First-principles data

Q: What does SCAN give for BaSrCu2O8 (P1) (remark: doubtful: it includes the strain energy of another functional's geometry)?
A: The energy relative to the composition-weighted average of BaCuO4 and SrCuO4 in their P-1 forms is 8.406 meV per atom.